Computed values

r2SCAN+rVV10 predicts that an MFM capacitor at V = 0 (film: Pca21 ZrO2 (111), both electrodes: Ru (0001)) (6 cation planes thick, hcp Ru strained to fit the film, abrupt single-domain model, polarization counted from cubic fluorite, with 1/2 O removed and 1/2 N added for each outermost cation at its top interface, polarized away from the top interface, at the interface that the polarization points away from) (remark: not checked against measurements) has a maximum O–cation rumpling at the film's termination (positive for O outward) of 0.76 Å.